[r2SCAN+U] trigonal Al1 O6 V1 W1 (space group P-31c): ab-plane hole mass = 3.2 m₀, mh* along c = 34 m₀